DFT results

When Ir5Al4Ge (space group P4/mmm) (+2% [110] uniaxial strain, lateral dimensions fixed) is calculated with v2-sregTM (remark: doubtful), the DOS within ~0.2 eV of EF is 0.334 states/eV per atom.
When Ru3Al2Sn (space group P-3m1) is calculated with r²SCAN, the DOS within ~0.2 eV of EF is 0.589 states/eV per atom.
When VRh4 (space group I4/m) is calculated with r²SCAN, the DOS within ~0.2 eV of EF is 1.067 states/eV per atom.
When WGeSi (space group P-62m) is calculated with PBEsol, the DOS within ~0.2 eV of EF is 0.574 states/eV per atom.
We ran HSEsol on MnRh (space group Pm-3m) (+2.4% biaxial strain in the (110) plane, other dimensions held) and found that its DOS within ~0.2 eV of EF is 0.538 states/eV per atom, its spin polarization near EF is 19.80 %, its maximum atom-resolved spin moment is 4.278 μ_B, its energy difference ΔE with respect to the unstrained lattice is 10.79 meV per atom and its average in-plane stress (σxx + σyy)/2 (tensile > 0) is 5.640 GPa. In experiments on unstrained MnRh (tetragonal CuAu (L1_0) type, P4/mmm), the ordered moment is 2.3 μB (for Mn, 77 K, neutron diffraction).
We ran MN15-L on TiNbCuAl3 (space group R3m) and found that its DOS within ~0.2 eV of EF is 0.564 states/eV per atom.
We ran vdW-DF3-opt1 on ZrCoGe2 (space group P4/nmm) and found that its DOS within ~0.2 eV of EF is 0.519 states/eV per atom.
When SrAuZn (space group Imma) (with the lattice vectors of SrRhZn) is calculated with HISS+SOC, the DOS within ~0.2 eV of EF is 0.452 states/eV per atom.